DFT results

* amorphous oxide of Ga and Zn in the atomic ratio 2:1, O atom (bonded to 2 Ga and 1 Zn; 2.83 Å from the defect) at interstitial H (charge -1; as a hydroxyl; nearest metals Ga at 2.4 Å, Zn at 2.7 Å, Ga at 2.8 Å, Ga at 3.0 Å and Ga at 3.0 Å): r2SCAN (remark: not checked against measurements; a learned potential made the glass; metals trap two of the electrons; without the cell's charged background, about 0.2 eV higher per unit of positive charge; with the core hole its sign may differ) O 1s binding energy shift without final-state effects, relative to the O average in the defect-free film 0.01 eV, change in the atom's initial-state O 1s binding energy on introducing the defect -0.25 eV
* wz-AlN with Y on 8.33% of all cation sites, added plane by plane to adjacent (0001) layers, homogeneous ferroelectric switching via the layered hexagonal (h-BN-like) state, Al44Y4N48 supercell, zero external stress: HSE06 on r2SCAN+rVV10 geometries calculated energy gap (at the transition state) 3.82 eV
* polar Pca2_1 Hf0.5Zr0.5O2(111) slab between the (0001) faces of two rhenium electrodes shorted together, 6 cation monolayers, chemically ordered, hcp Re epitaxially strained to the ferroelectric, atomically sharp interfaces, monodomain, P referenced to the Fm-3m fluorite phase: RPBE on r2SCAN+rVV10 geometries (remark: the same calculation in HSE06 missed its lab check) φBn at the interface where P points from the electrode into the film 1.47 eV, n-type Schottky barrier with polarisation pointing towards the interface 1.61 eV, φBp at the interface where P points from the electrode into the film 2.67 eV, hole injection barrier at the electrode to which the polarization points 2.52 eV
* Si migration toward the interior of RuAl at its Al/Ru-terminated (110) facet, 1.3 Si nm⁻², incorporation from the most stable surface site into the most stable subsurface site (2.15–4.3 Å deep): BEEF-vdW + harmonic transition-state theory on rescaled rev-vdW-DF2 geometries and vibrations (remark: not checked against measurements; the saddle leads to a state with a displaced host atom) log₁₀[k(200 °C)/s⁻¹] -38.3, log₁₀[k(300 °C)/s⁻¹] -29.4, log₁₀[k(400 °C)/s⁻¹] -23.2
* vitreous La2Hf2O7, reaction La-O + HCl → La-Cl + H-O of one molecule with one La-O bond, at a representative 2.55 Å La–O bond, with the attacked La coordinated by 8 O, and the leaving O by 2 Hf and 2 La at 95°, 99° and 129° to that bond: r2SCAN+rVV10 (remark: this method missed its lab check on reaction energies; a learned potential made the glass; other bonds change too; the search is unsure in glasses with a metal; the molecule falls apart with no barrier; the attacked bond doesn't fully break) Gibbs energy of reaction ΔrG (25 °C, all partial pressures 1 bar) -0.51 eV, Gibbs energy of reaction ΔrG (400 °C, all partial pressures 1 bar) 0.05 eV, Gibbs energy of reaction ΔrG (900 °C, all partial pressures 1 bar) 0.77 eV
* clean AlN(000-1) surface with aluminum adatoms in a (2×2) arrangement, reaction GaCl3(g) → GaCl2* + Cl* (dissociative adsorption; GaCl2 goes to the N rest atom and Cl to the Al adatom) at an adatom and the nearest rest atom (bare Al and bare N), periodic surface cell, 1.00 nm²: r2SCAN+rVV10 transition-state interatomic distance of the Ga–N bond made in the reaction 1.91 Å, transition-state interatomic distance of the Cl–Al bond made in the reaction 2.23 Å, TS bond length of the Ga–Cl bond that is cleaved 2.66 Å, lower bound on the magnitude of the imaginary frequency at the transition state 177 cm^-1
* 4H-carborundum (P6_3mc, hexagonal), fluorine–magnesium complex (F_i–Mg_Si), at the k site of Si, total magnetic moment 1 μ_B for q = 0 and 0 μ_B for q = -1: HSE06 (remark: such values missed their lab check) emission linewidth at 0 K for electron capture by the 0 charge state 0.31 eV
* gas-phase dissociation MnCp(CO)2(CNMe)⁺ → MnCp(CO)2 + CNMe⁺, CNMe: methyl isocyanide: ωB97M-V//ωB97X-D3(BJ) (remark: not checked against measurements; the double hybrid and the other functionals disagree; a ground state's spin is unsure) dissociation energy (T = 0 K) 6.86 eV
* fluorinated wurtzite ZnO(10-10), with 11.9 F per nm², Ta atom (in Cl4Ta; bonded to 4 Cl, and to O and F of the surface) of reacted TaCl5 (split into Cl4Ta (on F, O and Zn) and Cl (on Zn)), coverage 0.75 per nm²: r2SCAN ΔSCF on r2SCAN+rVV10 geometries (remark: not checked against measurements; the surface is metastable, as it has a lower form; other products may be lower; less sure, as electrons probably drifted into a level that the hole pulls down; functionals disagree widely; less sure for a transition metal in a compound) tantalum 4f7/2 core-electron binding energy shift (ΔCEBE) from Ta bonded to 5 Cl in gaseous TaCl5 -0.02 eV, final-state effect on the Ta 4f7/2 core-electron binding energy shift from Ta bonded to 5 Cl in gaseous TaCl5 -1.30 eV
* additional indium atom in the amorphous TiB2 matrix, atom relaxed after insertion at the largest voids, unweighted mean over sites: RPBE on r2SCAN geometries (remark: the same calculation in r2SCAN missed its lab check; a learned potential made the glass; some hops end in hardly any well; the glass settled further at some sites; single hops understate the barrier to diffusion) minimum migration energy for one hop 3.03 eV
* amorphous oxide of In and Zn in the atomic ratio 1:1, O atom (neighbours Zn at 1.90 Å (which has 4 O), Zn at 1.97 Å (4 O), Zn at 2.01 Å (4 O), In at 2.07 Å (5 O); 2.3 Å from the defect) at an O vacancy (charge +2; the missing O was bonded to 2 In and 2 Zn; nearest metals In at 2.2 Å, Zn at 2.3 Å, Zn at 2.5 Å, In at 2.7 Å and Zn at 2.9 Å): HSE06 ΔSCF on r2SCAN geometries (remark: not checked against measurements; a learned potential made the glass; includes a lasting rearrangement of the glass; without the cell's charged background, about 0.2 eV higher per unit of positive charge) O 1s core-level binding energy shift relative to the O average in the defect-free film 0.41 eV
* an extra Mo atom in amorphous Al3O3N, charge +2, Fermi level at mid-gap, mean over cells' lowest sites: r2SCAN+rVV10 on r2SCAN geometries (remark: not checked against measurements; a learned potential made the glass) dissolution energy relative to bulk Mo 3.06 eV, solution energy relative to a free Mo atom -2.92 eV